First-principles data

Compound, Symmetry, Method, Remark, Result
Cd₃Zn₂STe₄, Cm, DFT-LDA, doubtful: it includes the strain energy of another functional's geometry, formation enthalpy -0.41 eV/atom
Zr₂VB₄, Immm, PBEsol+DMFT, -, largest persistent d-electron local moment in the paramagnet 0.143 Bohr magnetons; highest instantaneous on-site magnetic moment of the d electrons 1.791 Bohr magnetons; effective mass enhancement 1.069
HfZrTaNb₅S₁₂, P1, TPSS, doubtful: it includes the strain energy of another functional's geometry, mixing enthalpy with respect to P1 Zr₂TaNb₅S₁₂ and P1 Hf₂TaNb₅S₁₂ 0.153 meV atom⁻¹
W₂Mo₂Te₇Se, Pm, r²SCAN+rVV10, -, avg. distance from Se to its 3 NNs 2.553 Å; avg. distance from Te to its 3 NNs 2.720 Å